Calculated properties

| crystal | space group | case | method | remark | result |
|---|---|---|---|---|---|
| NiPt3Fe2 | P4/mmm | - | HISS | - | D(E) averaged from about 0.2 eV below to about 0.2 eV above EF 0.305 states/eV per atom; spin polarisation in the vicinity of the Fermi level -28.21 %; largest atomic spin magnetic moment 3.437 Bohr magnetons |
| Co2YBGe | I4mm | (100) slab, 3.7 Å thick film | r2SCAN meta-GGA | doubtful | D(E) averaged from about 0.2 eV below to about 0.2 eV above EF 0.797 states/eV per atom |
| Rh6ZrSc5 | Cmmm | (010) slab, 20.2 Å thick film | HSE06 hybrid DFT | - | D(E) averaged from about 0.2 eV below to about 0.2 eV above EF 0.460 states/eV per atom |
| InCuPdHf | F-43m | (110) slab, 11.3 Å thick film | TM | - | D(E) averaged from about 0.2 eV below to about 0.2 eV above EF 0.569 states/eV per atom |
| In2PdSc | Cmcm | (001) slab, 10.9 Å thick film | r2SCAN meta-GGA | - | D(E) averaged from about 0.2 eV below to about 0.2 eV above EF 0.569 states/eV per atom |
| ordered Mg0.8Zn0.2Ag | P4/mmm | - | OFR2 | - | D(E) averaged from about 0.2 eV below to about 0.2 eV above EF 0.262 states/eV per atom |
| In3Pt2 | - | (0001)-oriented slab, ~11 Å thick, outermost In replaced by Sn | OFR2 | - | D(E) averaged from about 0.2 eV below to about 0.2 eV above EF 0.506 states/eV per atom |
| Hf4C3 | R-3m | (11-20) surface, 4.9 Å film | DFT (PBEsol) | - | D(E) averaged from about 0.2 eV below to about 0.2 eV above EF 0.623 states/eV per atom |
| Ni3Sr2 | - | (110)-oriented slab, ~9 Å thick, outermost Sr replaced by Ba | r2SCAN meta-GGA | - | D(E) averaged from about 0.2 eV below to about 0.2 eV above EF 0.856 states/eV per atom |
| Ga3Pt2Mg4 | C2/m | (100) slab, 13.6 Å thick film | HSE06 hybrid DFT | - | D(E) averaged from about 0.2 eV below to about 0.2 eV above EF 0.191 states/eV per atom |
| Ni4Pt5 | C2/m | - | DFT (PBEsol) | - | D(E) averaged from about 0.2 eV below to about 0.2 eV above EF 1.599 states/eV per atom; spin polarisation in the vicinity of the Fermi level -41.15 %; GH 90.03 GPa; Young's modulus E in the Hill approximation 241.4 GPa; largest atomic spin magnetic moment 0.706 Bohr magnetons; isotropic Poisson ratio (VRH) 0.341 |
| La2Rh3Zn | P63/mmc | (10-10) surface, 9.6 Å film | HSE06 hybrid DFT | - | D(E) averaged from about 0.2 eV below to about 0.2 eV above EF 0.538 states/eV per atom |
| Ni2PtCo3 | P3m1 | (11-20) slab, 7.7 Å thick film | DFT (PBEsol) | - | D(E) averaged from about 0.2 eV below to about 0.2 eV above EF 1.200 states/eV per atom; spin polarisation in the vicinity of the Fermi level -70.24 %; largest atomic spin magnetic moment 1.992 Bohr magnetons |
| Bi2InTe4 | R-3m | - | DFT-LDA | - | D(E) averaged from about 0.2 eV below to about 0.2 eV above EF 0.484 states/eV per atom |
| Al2CoSi2 | C2/m | - | vdW-DF3-opt1 | - | D(E) averaged from about 0.2 eV below to about 0.2 eV above EF 0.290 states/eV per atom |
| Mo3Ti5 | P4/mmm | (110) slab, 11.2 Å thick film | HSE06 hybrid DFT | - | D(E) averaged from about 0.2 eV below to about 0.2 eV above EF 0.919 states/eV per atom |
| Ti2Ge | P-62m | - | r2SCAN meta-GGA | - | D(E) averaged from about 0.2 eV below to about 0.2 eV above EF 0.562 states/eV per atom |
| CaY2Te3 | P-3m1 | (11-20) surface, 10.9 Å film | HSE06 hybrid DFT | - | D(E) averaged from about 0.2 eV below to about 0.2 eV above EF 0.427 states/eV per atom |
| Pd2Mo | Cmcm | - | r²SCAN+SOC | - | D(E) averaged from about 0.2 eV below to about 0.2 eV above EF 0.531 states/eV per atom |
| LuNiAl2 | Cmcm | (001) surface, 10.2 Å film | r2SCAN meta-GGA | - | D(E) averaged from about 0.2 eV below to about 0.2 eV above EF 0.523 states/eV per atom |
| IrVNbTi | F-43m | (110) slab, 8.7 Å thick film | DFT (PBEsol) | - | D(E) averaged from about 0.2 eV below to about 0.2 eV above EF 1.073 states/eV per atom |
| PdPt3 | P6_3/mmc | (10-10) slab, 9.4 Å thick film | DFT-LDA | doubtful | D(E) averaged from about 0.2 eV below to about 0.2 eV above EF 1.205 states/eV per atom |
| Y2Sb | P4/nmm | (100) slab, 4.4 Å thick film | r²SCAN+SOC | doubtful | D(E) averaged from about 0.2 eV below to about 0.2 eV above EF 1.169 states/eV per atom |
| ordered In0.5Ga1.5NAs | Cm | - | DFT-LDA | - | D(E) averaged from about 0.2 eV below to about 0.2 eV above EF 0.188 states/eV per atom |
| Ni2Fe3 | Pmna | (100) slab, 4.0 Å thick film | PBEsol+SOC | - | D(E) averaged from about 0.2 eV below to about 0.2 eV above EF 1.181 states/eV per atom; largest atomic spin magnetic moment 2.741 Bohr magnetons; magnitude of the largest atomic orbital magnetic moment 0.057 Bohr magnetons |
| CdCu2Nd2 | Cmmm | - | WC | - | D(E) averaged from about 0.2 eV below to about 0.2 eV above EF 2.878 states/eV per atom; spin polarisation in the vicinity of the Fermi level 80.90 %; largest atomic spin magnetic moment 3.693 Bohr magnetons |
| Al2Pt4YMg | - | (11-20)-oriented slab, approximately 9 Å thick, indexed in the ordered unit cell, with Cd on the outermost Mg sites | r2SCAN meta-GGA | - | D(E) averaged from about 0.2 eV below to about 0.2 eV above EF 0.430 states/eV per atom |
| Ga2Ni2Sr | P4/nmm | (100) slab, 4.2 Å thick film | HSE06 hybrid DFT | doubtful | D(E) averaged from about 0.2 eV below to about 0.2 eV above EF 0.325 states/eV per atom |
| ScHfNi | - | (001) film, about 8 Å thick (on the ordered crystal's own axes), with Lu for the outermost Sc | HSE06 hybrid DFT | doubtful: the average over energy may be far from the value at the Fermi level itself, and can even change the other way | D(E) averaged from about 0.2 eV below to about 0.2 eV above EF 0.704 states/eV per atom |
| Ni2ZrLaGe2 | P-3m1 | (11-20) slab, 4.2 Å thick film | rev-vdW-DF2 | - | D(E) averaged from about 0.2 eV below to about 0.2 eV above EF 1.017 states/eV per atom |
| GaBa | P6_3/mmc | (11-20) slab, 16.8 Å thick film | HSE06 hybrid DFT | doubtful | D(E) averaged from about 0.2 eV below to about 0.2 eV above EF 0.971 states/eV per atom |
| SnCuSb2 | I-42d | - | HLE17 | - | D(E) averaged from about 0.2 eV below to about 0.2 eV above EF 0.574 states/eV per atom |